GeS4Sb2, sheet by WC (remark: doubtful: the gap is so narrow that the bands may be crossed or inverted) => theoretical smallest direct gap 0.374 eV
Ag6Cl8Hg (Fm-3m, no. 225) by GFN1-xTB (tight binding) => theoretical band gap 1.89 eV
cubic Br3CsPb (Pm-3m, no. 221), uniaxial [110] strain of +1% by CHGNet 0.3.0 (machine-learned potential) => energy relative to the unstrained cell 0.078 meV/atom, uniaxial stress, positive in tension 0.053 GPa
ScGaAlInO6 (R3), -0.75% uniaxial strain along [0001] by GGA-PBEsol => theoretical smallest direct gap 3.353 eV